r²SCAN with HSE06 band edges gives the point defect Gd$_{Ga}$ in Ga$_{2}$SiS (I$\bar{4}$2d, #122) (remark: further charges may be stable) a number of unpaired electrons outside 4f shells in charge state +2 of 0.00, a number of unpaired electrons outside 4f shells in charge state 0 of 0.00 and a number of unpaired electrons outside 4f shells in charge state -1 of 1. r²SCAN with HSE06 band edges predicts that Ho on Li's site in Li5AlO4 (Pbca) (site 8c at 0.17 0.62 0.61) (remark: further charges may be stable) has a number of unpaired electrons outside 4f shells in charge state +2 of 0.00, a number of unpaired electrons outside 4f shells in charge state +1 of 1 and a number of unpaired electrons outside 4f shells in charge state 0 of 0.00. r²SCAN+rVV10 with HSE06 band edges predicts that the point defect Tb$_{i}$ in Tb$_{2}$SiCl$_{2}$ (P$\bar{3}$m1, #164) (remark: further charges may be stable) has a number of unpaired electrons outside 4f shells in charge state +3 of 0.00 and a number of unpaired electrons outside 4f shells in charge state +2 of 1. r²SCAN with HSE06 band edges gives the point defect Nd$_{Ca}$ in anorthite (CaAl$_{2}$Si$_{2}$O$_{8}$) (P$\bar{1}$, #2) (lattice site 2i, frac. coords [0.19, 0.08, 0.08]) (remark: further charges may be stable) a number of unpaired electrons outside 4f shells in charge state +1 of 0.00 and a number of unpaired electrons outside 4f shells in charge state 0 of 1. r²SCAN with HSE06 band edges gives the point defect Gd$_{Hf}$ in monoclinic HfO$_{2}$ (P2$_{1}$/c, #14) a number of unpaired electrons outside 4f shells in charge state +1 of 0.00, a number of unpaired electrons outside 4f shells in charge state 0 of 1 and a number of unpaired electrons outside 4f shells in charge state -1 of 0.00. r²SCAN with HSE06 band edges gives Ho on Ca's site in CaPdP2O7 (Imma) a number of unpaired electrons outside 4f shells in charge state +1 of 0.00 and a number of unpaired electrons outside 4f shells in charge state 0 of 1. r²SCAN with HSE06 band edges gives the point defect Er$_{As}$ in Ga$_{2}$Al$_{2}$As$_{2}$O$_{9}$ (Pbam, #55) a number of unpaired electrons outside 4f shells in charge state +1 of 1, a number of unpaired electrons outside 4f shells in charge state 0 of 0.00 and a number of unpaired electrons outside 4f shells in charge state -2 of 0.00. r²SCAN with HSE06 band edges predicts that the point defect Tb$_{Mg}$ in Cs$_{4}$Mg$_{3}$H$_{10}$ (Cmce, #64) (Wyckoff position 8f (0, 0.12, 0.84)) has a number of unpaired electrons outside 4f shells in charge state +1 of 0.00, a number of unpaired electrons outside 4f shells in charge state 0 of 1 and a number of unpaired electrons outside 4f shells in charge state -1 of 2.